We ran PBEsol on orthoenstatite-type MgGeO3 and found that its harmonic mean of the directional hole effective masses is 6.044 m₀.
When chalcopyrite MgGeAs2 (under biaxial strain of +2.4% in the (100) plane, other dimensions fixed) is calculated with LDA, the harmonic mean of the directional hole effective masses is 0.084 m₀.
We ran r2SCAN on Yb4Bi2O (I4/mmm) (remark: 4f levels left out) and found that its harmonic mean of the directional hole effective masses is 0.170 m₀ and its median photon energy of the optical transitions is 3.796 eV.
We ran r2SCAN on SnPb4SeTe4 (I4/mmm) and found that its harmonic mean of the directional hole effective masses is 0.112 m₀ and its median photon energy of the optical transitions is 2.254 eV.
We ran PBEsol on Pb5S2SeTe2 (I4mm) ((110) in-plane biaxial strain of +2%) (remark: doubtful) and found that its harmonic mean of the directional hole effective masses is 0.270 m₀.
When In4TlI5 (R-3m) is calculated with PBEsol (remark: doubtful), the harmonic mean of the directional hole effective masses is 0.219 m₀.
We ran MGGAC on pyrite-type GeN2 (Pa-3) (+1% biaxial strain in the (001) plane) and found that its harmonic mean of the directional hole effective masses is 0.540 m₀.
When Be4MgSSe4 (R3m) ((10-10) in-plane biaxial strain of +2%) is calculated with r2SCAN, the harmonic mean of the directional hole effective masses is 0.617 m₀, the elastic strain energy is 7.014 meV per atom and the mean in-plane stress σ∥ (positive = tensile) is 3.052 GPa.
We ran OFR2 on K5Br4I (C2/m) (remark: doubtful) and found that its harmonic mean of the directional hole effective masses is 1.756 m₀.
We ran MS2 on GaCuBe2Te4 (I-42m) and found that its harmonic mean of the directional hole effective masses is 0.275 m₀.
When WRbCsO4 (I-4) is calculated with SCAN+rVV10 (remark: doubtful), the harmonic mean of the directional hole effective masses is 7.722 m₀.
When B8P6SbAs (Amm2) is calculated with GFN1-xTB (tight binding), the harmonic mean of the directional hole effective masses is 0.236 m₀.
When CCl3F3Sn (C2/m) is calculated with LDA, the harmonic mean of the directional hole effective masses is 4.008 m₀.
We ran PBEsol on NaNCO (R3m) ((0001) in-plane biaxial strain of -2.4%) and found that its harmonic mean of the directional hole effective masses is 2.319 m₀, its elastic strain energy is 2.629 meV per atom and its mean in-plane stress σ∥ (positive = tensile) is -1.037 GPa.
We ran LDA on TaKO3 (Cmmm) and found that its harmonic mean of the directional hole effective masses is 2.108 m₀.
We ran r2SCAN+D3(BJ) on TiBr2I2 (Cmmm) (shear strain of +1.8% between the [001] and [100] directions) and found that its harmonic mean of the directional hole effective masses is 1.239 m₀, its elastic strain energy is 0.236 meV per atom and its shear stress σs is 0.124 GPa.
We ran r2SCAN+D3(BJ) on ErSBr (Pmmn) (remark: doubtful) and found that its harmonic mean of the directional hole effective masses is 0.437 m₀.
We ran PBEsol on Y2CuPSe2 (I-4m2) and found that its harmonic mean of the directional hole effective masses is 0.896 m₀.
We ran r2SCAN on InAl5P2As4 (P3m1) and found that its harmonic mean of the directional hole effective masses is 0.313 m₀ and its median photon energy of the optical transitions is 4.841 eV.
When Sr2ScNbO6 (C2/m) is calculated with r2SCAN (remark: doubtful), the harmonic mean of the directional hole effective masses is 2.130 m₀.
When Cd2TeSO8 (P-4m2) (at 0.5 GPa) is calculated with r2SCAN (remark: doubtful: the cell may not be fully relaxed), the harmonic mean of the directional hole effective masses is 5.179 m₀.
We ran LDA on In2Al2BP5 (Cm) and found that its harmonic mean of the directional hole effective masses is 0.235 m₀.
When Sr2TeSe2 (I4/mmm) is calculated with LAK, the harmonic mean of the directional hole effective masses is 0.633 m₀.
We ran rVV10 on C14H16Cl2N2O6 (P-1) (+1.2% biaxial strain in the (100) plane) and found that its harmonic mean of the directional hole effective masses is 3.564 m₀, its elastic strain energy is 0.183 meV per atom and its mean in-plane stress σ∥ (positive = tensile) is 0.260 GPa.